Calculated properties

Task: estimate the PBEsol result for Mo3Ta (space group Immm).
Answer: bulk elastic modulus 264 GPa

Q: What does MACE-MPA-0 (machine-learned potential) give for Zn2Ag7Ca3 (space group R-3m)?
A: The bulk elastic modulus is 50 GPa.

Q: What does PET-MAD-S 1.6+D3(BJ) (machine-learned potential) give for TlMgCsTe2 (space group C2/m)?
A: The bulk elastic modulus is 17 GPa.

Q: What does PBEsol give for Hg2CdMgSe4 (space group I-42m)?
A: The bulk elastic modulus is 50 GPa.

Task: estimate the PET-OMat-S (machine-learned potential) result for CrBa2O3F (space group P4/nmm).
Answer: bulk elastic modulus 85 GPa

Q: What does MACE-MPA-0 (machine-learned potential) give for SrBaNaO6I (space group F-43m)?
A: The bulk elastic modulus is 78 GPa.

Task: estimate the r2SCAN result for Ta2V4RhNi (space group Pm).
Answer: bulk elastic modulus 221 GPa

Task: estimate the SevenNet-0 (machine-learned potential) result for ScAsO3 (space group R3m).
Answer: bulk elastic modulus 78 GPa